Calculated properties

compound  symmetry  system  theory  remark  result
Ti2ZnN  R-3m  -  MS0  -  density of states within about 0.4 eV of the Fermi level 0.530 states/eV per atom
MnFePtNi3  Pmmm  1 + 1 superlattice  LDA  -  density of states within about 0.4 eV of the Fermi level 1.446 states/eV per atom; spin polarisation near the Fermi level -11.06 %; largest spin moment on one atom 2.877 μB
CaAu3Ga  I4mm  -  AM05  -  density of states within about 0.4 eV of the Fermi level 0.381 states/eV per atom
CoPd2InSb  P-6m2, hexagonal  -  r2SCAN  -  density of states within about 0.4 eV of the Fermi level 0.657 states/eV per atom; spin polarisation near the Fermi level -28.15 %
Zr4RhFe  I422, tetragonal  -  MGGAC  -  density of states within about 0.4 eV of the Fermi level 0.942 states/eV per atom
CuIrAl4  Pmmn, orthorhombic  superlattice period 2 + 2  BEEF-vdW  -  density of states within about 0.4 eV of the Fermi level 0.415 states/eV per atom
In2Ag3Au3Sb2  Pmm2  1 + 1 superlattice  r2SCAN  -  density of states within about 0.4 eV of the Fermi level 0.352 states/eV per atom
Fe4CoIr7  Cmmm, orthorhombic  -  PBEsol  not the ground state  density of states within about 0.4 eV of the Fermi level 1.247 states/eV per atom; spin polarisation near the Fermi level 2.27 %; largest spin moment on one atom 2.016 μB
Ni2GaSnAl  P2/m, monoclinic  superlattice period 1 + 1  HSE06  -  density of states within about 0.4 eV of the Fermi level 0.182 states/eV per atom
Mn4FeCoNi2  Pmmm, orthorhombic  superlattice period 1 + 1  r2SCAN  -  density of states within about 0.4 eV of the Fermi level 1.179 states/eV per atom; spin polarisation near the Fermi level 6.84 %; largest spin moment on one atom 3.041 μB
VCoSi2  P4/nmm  -  HISS  -  density of states within about 0.4 eV of the Fermi level 0.277 states/eV per atom
Ni2Ga2Al  P-3m1, trigonal  -  r2SCAN+rVV10  -  density of states within about 0.4 eV of the Fermi level 0.258 states/eV per atom